{"formula": "Ga2 In1 N6 Sc2 Y1", "sg": "Cm, monoclinic", "xc": "GGA-PBEsol", "S-wave velocity of the polycrystalline material [km/s]": 3.670, "Debye temperature Θ_D from the average sound velocity [K]": 526.5}